Calculated properties

monoclinic HfO2 in P21/c, N on O's site next to interstitial Cu, charge -1, spin 1/2, on the O site with 4 Hf at a mean 2.20 Å, about C1 symmetry, nucleus: Hf with 7 O at 2.07 to 2.29 Å and 1 Cu at 2.68 Å, 2.68 Å from the atom with the most spin | DD-PBE0 on HSE06 geometries (remark: hardly checked against measurements for such a metal; this charge is never the stable one; the orbital term is left out, and may be large; the isotropic part lacks core polarization) | ¹⁷⁷Hf Fermi contact hyperfine interaction 37.7 MHz | dipolar ¹⁷⁷Hf hyperfine coupling constant T (A∥ = a_iso + 2T) 8.32 MHz
hafnon (hafnium silicate), (V_{Hf}–Si_{Hf}) defect complex, charge -1, spin 1/2, about C1 symmetry, nucleus: Hf with 8 O at 2.10 to 2.26 Å, 4.55 Å from the atom with the most spin | hybrid DFT (HSE06) (remark: the isotropic part lacks core polarization) | ¹⁷⁷Hf Fermi contact hyperfine interaction -1.33 MHz | dipolar ¹⁷⁷Hf hyperfine coupling constant T (A∥ = a_iso + 2T) -0.05 MHz
ordered Hf0.5Zr0.5O2 in Pc, no. 7, (Y_{Zr}–Ta_{Hf}) defect complex, polar orthorhombic phase, Hf and Zr in alternate (001) planes, charge +1, spin 1/2, about C1 symmetry, nucleus: Hf with 7 O at 2.05 to 2.21 Å, 2.16 Å from the atom with the most spin | hybrid DFT (HSE06) (remark: a lower, rearranged state exists; the isotropic part lacks core polarization) | ¹⁷⁷Hf Fermi contact hyperfine interaction -20.6 MHz | dipolar ¹⁷⁷Hf hyperfine coupling constant T (A∥ = a_iso + 2T) 0.69 MHz
wurtzite aluminum nitride in P63mc, no. 186, (V_{N}–Hf_{Al}) defect complex, charge 0, spin 1, about Cs symmetry, nucleus: Hf with 4 N at 2.07 to 2.90 Å, part of the defect and with the most spin | r²SCAN on HSE06 geometries (remark: hardly checked against measurements for such a metal; the orbital term is left out, and may be large; the isotropic part lacks core polarization) | ¹⁷⁷Hf Fermi contact hyperfine interaction 39.4 MHz | dipolar ¹⁷⁷Hf hyperfine coupling constant T (A∥ = a_iso + 2T) 7.25 MHz